α-cristobalite SiO2(101) surface with 4.9 single silanol groups per nm², band of the antisymmetric C-H stretch of CH3 bonded to N (the higher in wavenumber of 2 such; 6 modes per cell) at the reacting site after the step O-H* + SiMe2(NMe2)2 → O-SiMe(NMe2)2* + CH4, 1.6 nm² per periodic cell
functional: DFT (PBEsol)
remark: not checked against measurements; the product may have lower forms; rough, from few k-points
in-plane infrared intensity I_x + I_y per cell: 90 km/mol

AsH3 adsorbed on bare β-Ga2O3(010), coverage 0.73 per nm², intact
functional: r2SCAN+rVV10
remark: the surface is metastable, as it has a lower form; at best metastable, as a reacted form is lower in r2SCAN+rVV10
closest bonding distance of adsorbate As to surface Ga: 2.52 Å
largest change in As-H bond length on adsorption: -0.027 Å

one K atom on free-standing monolayer 1H-MoTe2 with one Te vacancy in the upper face
functional: rev-vdW-DF2 on r2SCAN+rVV10 geometries
remark: the same calculation in r2SCAN+rVV10 missed its lab check
E_b at the lowest-energy site, relative to the free atom (positive = bound): 2.23 eV
transition-state energy for penetration relative to the free atom: 3.22 eV
lowest-energy-site energy with respect to an adatom on the pristine monolayer: -1.03 eV
saddle-point energy for permeation through the sheet, relative to an adatom on the pristine sheet: 4.43 eV

tetragonal strontium titanate, Sr vacancy (VSr), charge -1, spin 1/2, about C1 symmetry, nucleus: O with 2 Ti at 2.08 to 2.09 Å and 2 Sr at 2.72 to 2.78 Å, with the most spin
functional: r2SCAN on HSE06 geometries
remark: this charge is never the stable one; some of the distortion may be the host's own; in a test radical the isotropic part was over 25% off the all-electron value
a_iso(¹⁷O): -83.3 MHz
¹⁷O axial hyperfine parameter b with A∥ = a + 2b: -105 MHz

Si2N2O glass, reaction Si-N + H2O → Si-OH + H-N of one molecule with one Si-N bond, one bond chosen as representative, 1.75 Å long, coordination 4 N at the attacked Si and 3 Si at the leaving N, angles to the bond at that N 90° and 151°
functional: rev-vdW-DF2 on r2SCAN+rVV10 geometries
remark: not checked against measurements; a learned potential made the glass; other bonds change too
energy of the pre-reaction complex relative to the gas-phase molecule and the bare glass: 0.11 eV

m-hafnium oxide, Hg substitutional on Hf (HgHf), charge -2, atom: O with 2 Hf at 1.96 to 2.05 Å and 1 Hg at 2.22 Å, 2.2 Å from the defect
functional: r2SCAN ΔSCF
remark: such values missed their lab check
ΔE_B(O 1s) relative to the same site in the perfect lattice: -0.99 eV
O 1s BE shift referenced to the mean over O sites in the pristine host: -1.23 eV
initial-state component of the oxygen 1s XPS chemical shift, referenced to the same crystallographic site in the defect-free host: -0.76 eV
ΔE_B(O 1s) due to final-state effects (vs. the same site in the pristine host): -0.23 eV

reaction Mo((CH3)3CN)2(C2H5)Cl* → Mo((CH3)3CN)2Cl* + C2H5* on Mo(110)
functional: RPBE//rev-vdW-DF2
remark: a bond is so stretched that an adsorbate may be little more than its pieces; an earlier saddle may be higher
intrinsic activation energy of the surface step, from the adsorbed reactant: 0.33 eV

RuCp2 adsorbed on bare AlN(10-10), molecular adsorbate, areal density 1.08 nm⁻²
functional: r2SCAN+rVV10
remark: partly dissociated, with a bond stretched by over 18%
closest bonding distance of adsorbate Ru to surface Al: 2.66 Å
closest bonding distance of adsorbate C to surface Al: 2.31 Å
closest bonding distance of adsorbate Ru to surface N: 2.30 Å
largest change in Ru-C bond length on adsorption: 2.220 Å
maximum change in C–C bond length upon adsorption: -0.030 Å
largest change in C-H bond length on adsorption: 0.024 Å

wet-etch step in which OH⁻(aq) breaks the Si-Si bond of SiH2(OH)-Si(GeH3)3 (cluster model of SiGe), plus 3 explicit H2O, etchant conc. 1 M, proceeding associatively
functional: ωB97M-V/SMD//B3LYP-D4
remark: this method missed its lab check
E_el(reactant complex) − E_el(separated reactants): -82.6 kJ mol⁻¹
ΔE_elec of TS1 (Si-O formation) vs. separated reactants: -37.1 kJ mol⁻¹
ΔE_el (separated reactants → INT1 adduct): -74.7 kJ mol⁻¹
electronic energy of the second transition state (Si–Si bond breaking) with respect to the isolated reactants: -75.1 kJ mol⁻¹
ΔE_elec of INT2 (bond broken, new group on the center) vs. separated reactants: -114.1 kJ mol⁻¹
ΔE(TS3, H transfer) relative to isolated reactants: -80.4 kJ mol⁻¹

gas-phase negative ion formation via e⁻ + SnFCl3 → SnCl3⁻ + F
functional: r2SCAN-D4//ωB97X-D3(BJ)
remark: not checked against measurements
0 K thermochemical threshold energy: 0.55 eV

In2O3 in the amorphous phase, O atom (bonded to 3 In; 3.87 Å from the defect) at interstitial H (charge +1; as a hydroxyl; nearest metals In at 2.9 Å, In at 2.9 Å, In at 2.9 Å, In at 3.1 Å and In at 3.1 Å)
functional: r2SCAN meta-GGA
remark: such values missed their lab check; a learned potential made the glass; the sign means little, as η is near 1
electric quadrupole coupling constant C_Q of the O-17 nucleus: 4.67 MHz
EFG asymmetry parameter η: 0.98

reaction Al(EtCp)(CH3)* → Al(EtCp)* + CH3* on Al-terminated RuAl(100)
functional: harmonic transition-state theory on RPBE//rev-vdW-DF2
log10 k_fwd (s⁻¹) at 200 °C: 0.3
log10 k_fwd (s⁻¹) at 300 °C: 2.6
log10 k_fwd (s⁻¹) at 400 °C: 4.2
lg(k_rev/s⁻¹) at 300 °C, site-normalised, unit coverages: 1.4

AlCl3 on clean β-Mo2N(001), molecular adsorbate, areal density 0.69 nm⁻²
functional: r2SCAN+rVV10
remark: the surface is metastable, as it has a lower form
Bader net charge on the adsorbed molecule or its fragments: -0.42 e
work function shift upon adsorption: 0.39 eV

PF3 on Co(0001), slab cell with a surface area of 0.85 nm²
functional: rev-vdW-DF2
φ (coverage 4.7 nm⁻²): 5.71 eV
average Bader charge per adsorbate at a coverage of 4.7 nm⁻²: -0.08 e
φ (coverage 5.9 nm⁻²): 5.73 eV
average Bader charge per adsorbate at a coverage of 5.9 nm⁻²: -0.11 e

extra aluminum atom in compacted amorphous SiO2, E_F = E_g/2 above the VBM
functional: r2SCAN+rVV10 on r2SCAN geometries
remark: not checked against measurements; the glass is a bond-switching model
q of the most stable charge state: 1 e

gas-phase dissociation InCl2(NMe3) → InCl(NMe3) + Cl
functional: ωB97M-V//ωB97X-D3(BJ)
remark: not checked against measurements
BDE(0 K): 2.44 eV

reaction Ru(chd)(CO)3* → Ru(cyclo[CH2CHCHCHCHCH])(CO)3* + H* on Ru(0001) precovered with 7.5 O per nm², 1.59 nm² cell, chd: 1,3-cyclohexadiene
functional: rev-vdW-DF2
transition-state C–H bond length for the bond being broken: 1.53 Å
transition-state imaginary-mode wavenumber with immobile slab atoms, sign dropped: 832 cm-1
total net Bader charge of the adsorbed species in the TS geometry: -0.41 e
ZPE difference between transition state and initial state: -0.21 eV

the gas-phase reaction MoOCl → MoCl + O
functional: CCSD(T)//PBE0-D3(BJ)
remark: not checked against measurements
Δ_rH(298 K): 612.8 kJ mol⁻¹

the gas-phase reaction In(NEt2)3 + H2O → In(NEt2)2(OH) + HNEt2
functional: transition-state theory on r2SCAN-D4//PBE0-D3(BJ)
remark: not checked against measurements; the saddle lies below the separated products; the reactants first form a complex; the barrier from the reactants' complex may be much higher
base-10 logarithm of the per-molecule reaction rate in s⁻¹ at 400 °C and p(co-reactant) = 100 Pa: 6.3

O_i in a-In-Ga-Zn-O (In:Ga:Zn = 2:1:3), at a site where it rests at charge 0 as a peroxide ion, with O bonded to Zn at 1.99 Å, Zn at 2.01 Å, Zn at 2.41 Å, and O bonded to Zn at 2.05 Å, Zn at 2.18 Å, In at 2.27 Å
functional: HSE06 hybrid DFT
remark: a learned potential made the glass; not checked against measurements, and a related check on crystals missed; a single hole may be bound too weakly; one site in one model; includes a lasting rearrangement of the glass
(0/1−) charge transition level below the CBM: 0.26 eV
(1−/2−) charge transition level below the CBM: 0.80 eV
(0/1−) charge transition level above the VBM: 1.85 eV
(1−/2−) charge transition level above the VBM: 1.31 eV

phosphosilicate glass with one P to eight Si (modelled as Si32P4O74), reaction P-O + HCl → P-Cl + H-O of one molecule with one P-O bond, at one 1.57 Å bond picked as typical, with the attacked P bonded to 4 O, and the leaving O to 1 P and 1 Si at an angle of 134° to the bond, with the molecule beside it, before it reacts
functional: r2SCAN+rVV10
remark: the glass is a bond-switching model
P–O distance for the scissile bond (attacked to departing atom): 1.57 Å
d(P–Cl) between the attacked atom and the Cl from the molecule: 4.94 Å
interatomic distance between the reacting molecule's Cl and the migrating H: 1.30 Å
distance between the leaving O and the transferred H: 4.01 Å

an isolated pair of neutral Cr and Tc atoms, lowest electronic state found, spin-unrestricted
functional: scalar-relativistic r2SCAN
N_α − N_β at R = 0.25 Å: 1
N_α − N_β at R = 0.3 Å: 1
N_α − N_β at R = 0.35 Å: 1
N_α − N_β at R = 0.4 Å: 1
N_α − N_β at R = 0.45 Å: 1
N_α − N_β at R = 0.5 Å: 3

reaction Si(CH3)(OC(CH3)(CHC(CH3)(O)))* → acac* + SiCH3* on Cu(111), acac: acetylacetonate
functional: rev-vdW-DF2
transition-state Si–O bond length for the bond being broken: 2.70 Å
transition-state imaginary-mode wavenumber with immobile slab atoms, sign dropped: 31 cm-1
total net Bader charge of the adsorbed species in the TS geometry: -0.23 e
ZPE difference between transition state and initial state: -0.03 eV

atomic Br adsorbed on TiN(111), with a full layer of NH in the places of the next N, surface coverage 1.08 /nm²
functional: rev-vdW-DF2
remark: not checked against measurements; an idealized termination
adsorption energy E_ads (negative = exothermic): -2.55 eV
adsorption energy per half Br2 molecule consumed, free Br2 as reference: -1.31 eV

gaseous ZrHCl2, name: dichlorohydridozirconium
functional: PBE0-D3(BJ)//ωB97X-D3(BJ)
remark: not checked against measurements
VIE: 8.00 eV
IP_ad: 7.61 eV
vertical electron affinity EA_v: 1.08 eV

amorphous WO3 surface bearing 4.1 OH groups per square nanometer, a model of the native oxide on W metal, reaction O-H* + Ru(EtCp)2 → O-Ru(EtCp)* + EtCpH (Ru(EtCp)2 = bis(ethylcyclopentadienyl)ruthenium) at a full inhibitor layer of acetic acid (bound by AcOH + OH* → C2H3O2* + H2O; 3.4 per nm²), less one molecule per cell,, in-plane cell area 1.46 nm²
functional: optB88-vdW//r2SCAN+rVV10
remark: not checked against measurements; from a constrained structure, not a true saddle; its electronic state is in doubt; one patch of a glass that a learned potential made
barrier height measured from the adsorbed state: 1.37 eV

4H-silicon carbide, La substitutional on Si (LaSi), substitutional site 2a, coordination number 4 with C ligands, mean bond length at the site 1.88 Å
functional: DD-RSH-CAM
remark: less sure for a partly filled d or f shell; this method missed its lab check
(2+/1+) charge transition level above the VBM: 0.32 eV
(2+/1+) charge transition level below the CBM: 3.02 eV
(1+/0) charge transition level above the VBM: 0.74 eV
(1+/0) charge transition level below the CBM: 2.59 eV
(0/1−) charge transition level above the VBM: 1.23 eV
(0/1−) charge transition level below the CBM: 2.11 eV

the second transition state in the aqueous cleavage of the Si-O bond of Si(OH)-O at a corner of the cube Si8O12, whose other corners bear H (a cluster model of SiO2) by HF, 3 further explicit waters, etchant at 1 mol/L, associative path; at this point: Si-O breaks and H transfer
functional: B3LYP-D4/C-PCM
d(Si–O) for the bond to the leaving group: 2.044 Å
absolute value of the imaginary frequency: 646 cm-1

SrAl2 (Imma), r2SCAN structure, axes a < c < b
functional: HSE06 hybrid DFT
mean Fermi velocity v_F: 7.19 ×10⁵ m/s

substitutional nitrogen impurity (N_O) in an amorphous oxide of Ga and Zn in the atomic ratio 1:5, E_F = E_C, with ½N2 and ½O2 as reference states
functional: DD-PBE0
remark: a learned potential made the glass; not checked against measurements, and a related check on crystals missed
formation energy standard deviation among defect sites, charge +1: 0.60 eV
formation energy standard deviation among defect sites, charge -1: 0.29 eV

SiHBr adspecies on the Si termination of TaSi2(10-12)
functional: optB88-vdW//rev-vdW-DF2
remark: the same calculation in rev-vdW-DF2 missed its lab check; the surface itself rearranges
ΔE_f (vs. SiH4(g), HBr(g), H2(g)): -1.75 eV

anatase TiO2 co-doped with 1 Mg substituting for Ti and 2 interstitial H per 16 formula units, most favorable arrangement found, no external stress
functional: r2SCAN+rVV10
remark: this method missed its lab check; the rutile cell can't hold a distortion that may lower it; these methods wrongly put other TiO2 phases below rutile
energy with the rutile phase taken as zero: 20.1 meV per formula unit